Simulation summary

InGaZnO4 (space group R3m), +0.75% uniaxial strain along [1-100] by DFT-r2SCAN -> min. optical phonon freq. at Γ (imag. as negative) 89.76 cm^-1, ε_∞ (isotropic average) 4.087, long-wavelength index of refraction (isotropic average) 2.022; vs measured: unstrained InGaZnO4 (phase not stated): electronic permittivity 3.6
PbBe4SSe4 (space group I-4m2) by DFT-PBEsol -> min. optical phonon freq. at Γ (imag. as negative) 15.36 cm^-1
FePd (space group I41/amd), -0.5% biaxial strain in the (001) plane by DFT-r2SCAN -> min. optical phonon freq. at Γ (imag. as negative) -243.1 cm^-1
MgCd2ZnSO3 (space group Pm), +1.6% uniaxial strain along [010] by DFT-PBEsol -> min. optical phonon freq. at Γ (imag. as negative) 62.18 cm^-1
Zr2PbGeS6Se2 (space group Cm), at 4.5 GPa by r²SCAN+D3(BJ) -> min. optical phonon freq. at Γ (imag. as negative) 43.16 cm^-1
HfTaW2Mo4 (space group P4/mmm) by PET-MAD-S 1.6 (machine-learned potential) -> min. optical phonon freq. at Γ (imag. as negative) 99.93 cm^-1
Sn2Sc2S5 (space group P-3m1) by rVV10 -> min. optical phonon freq. at Γ (imag. as negative) 43.26 cm^-1
CdBiP (space group C2) by DFT-PBEsol -> min. optical phonon freq. at Γ (imag. as negative) 34.54 cm^-1